Simulation summary

## gaseous GaF3(thf), name: trifluoro(tetrahydrofuran)gallium
binary-encounter-Bethe (BEB) theory on Hartree-Fock orbitals with an ωB97M-V threshold results
remark: not checked against measurements
σ_ion (total, electron impact, 100 eV): 15.2 Å²
σ_ion (total, electron impact, 200 eV): 13.4 Å²
σ_ion (total, electron impact, 500 eV): 8.63 Å²
σ_ion (total, electron impact, 1000 eV): 5.48 Å²

## gaseous SiMeBr3, name: tribromo(methyl)silane
binary-encounter-Bethe (BEB) theory on Hartree-Fock orbitals with an ωB97M-V threshold results
remark: not checked against measurements
σ_ion (total, electron impact, 100 eV): 15.8 Å²
σ_ion (total, electron impact, 200 eV): 12.0 Å²
σ_ion (total, electron impact, 500 eV): 6.75 Å²
σ_ion (total, electron impact, 1000 eV): 4.02 Å²

## gaseous WEtF5, name: ethylpentafluorotungsten
binary-encounter-Bethe (BEB) theory on Hartree-Fock orbitals with an ωB97M-V threshold results
remark: not checked against measurements; Hartree-Fock's electronic state may differ from DFT's
σ_ion (total, electron impact, 100 eV): 12.7 Å²
σ_ion (total, electron impact, 200 eV): 11.4 Å²
σ_ion (total, electron impact, 500 eV): 7.43 Å²
σ_ion (total, electron impact, 1000 eV): 4.71 Å²

## gaseous GeF4(PH3), name: tetrafluoro(phosphine)germanium
binary-encounter-Bethe (BEB) theory on Hartree-Fock orbitals with an ωB97M-V threshold results
remark: not checked against measurements
σ_ion (total, electron impact, 100 eV): 9.84 Å²
σ_ion (total, electron impact, 200 eV): 8.65 Å²
σ_ion (total, electron impact, 500 eV): 5.53 Å²
σ_ion (total, electron impact, 1000 eV): 3.47 Å²

## gaseous SiHClBr2, name: dibromochlorosilane
binary-encounter-Bethe (BEB) theory on Hartree-Fock orbitals with an ωB97M-V threshold results
remark: not checked against measurements
σ_ion (total, electron impact, 100 eV): 12.7 Å²
σ_ion (total, electron impact, 200 eV): 9.63 Å²
σ_ion (total, electron impact, 500 eV): 5.42 Å²
σ_ion (total, electron impact, 1000 eV): 3.23 Å²

## gaseous SnCl(OH), name: chloro(hydroxo)tin
binary-encounter-Bethe (BEB) theory on Hartree-Fock orbitals with an ωB97M-V threshold results
remark: not checked against measurements
σ_ion (total, electron impact, 100 eV): 8.24 Å²
σ_ion (total, electron impact, 200 eV): 6.41 Å²
σ_ion (total, electron impact, 500 eV): 3.71 Å²
σ_ion (total, electron impact, 1000 eV): 2.23 Å²

## gaseous IrO2Cl2, name: dichlorodioxoiridium
binary-encounter-Bethe (BEB) theory on Hartree-Fock orbitals with an ωB97M-V threshold results
remark: not checked against measurements; its ionization threshold is unsure; Hartree-Fock's electronic state may differ from DFT's
σ_ion (total, electron impact, 100 eV): 12.1 Å²
σ_ion (total, electron impact, 200 eV): 10.0 Å²
σ_ion (total, electron impact, 500 eV): 6.12 Å²
σ_ion (total, electron impact, 1000 eV): 3.77 Å²

## gaseous GeH2Br2, name: dibromogermane
binary-encounter-Bethe (BEB) theory on Hartree-Fock orbitals with an ωB97M-V threshold results
remark: not checked against measurements
σ_ion (total, electron impact, 100 eV): 10.9 Å²
σ_ion (total, electron impact, 200 eV): 8.09 Å²
σ_ion (total, electron impact, 500 eV): 4.49 Å²
σ_ion (total, electron impact, 1000 eV): 2.66 Å²